DFT results

We ran PBEsol on HSE06 geometries on H_i–Ca_Hf in baddeleyite-type hafnia (charge 0, spin 1/2, about C1 symmetry, nucleus: Hf with 7 O at 2.05 to 2.28 Å, 2.12 Å from the atom with the most spin) (remark: this charge is never the stable one; the isotropic part lacks core polarization) and found that its ¹⁷⁷Hf Fermi contact hyperfine interaction is -12.7 MHz and its axial part (A∥ − A_iso)/2 of the ¹⁷⁷Hf hyperfine tensor is -0.41 MHz.
When H_i–Ga_Hf in HZO (Pc, No. 7) (polar orthorhombic phase, Hf and Zr in alternate (001) planes, charge -1, spin 1/2, about C1 symmetry, nucleus: Hf with 7 O at 2.05 to 2.25 Å, 3.39 Å from the atom with the most spin) is calculated with r2SCAN on HSE06 geometries (remark: this charge is never the stable one; the isotropic part lacks core polarization), the ¹⁷⁷Hf Fermi contact hyperfine interaction is 2.56 MHz and the axial part (A∥ − A_iso)/2 of the ¹⁷⁷Hf hyperfine tensor is 0.40 MHz.